r2SCAN+rVV10 gives AsTe<sub>2</sub> (space group C2/m) a net spin moment of 0.00 Bohr magnetons per atom.
r²SCAN predicts that VSi<sub>2</sub> (space group I4/mmm) has a net spin moment of 0.00 Bohr magnetons per atom.
HSEsol gives In<sub>5</sub>As<sub>2</sub>PSe<sub>3</sub> (space group Pmm2) a net spin moment of 0.00 Bohr magnetons per atom.
r²SCAN gives SrSi2O2 (space group P-3m1) a net spin moment of 0.00 Bohr magnetons per atom.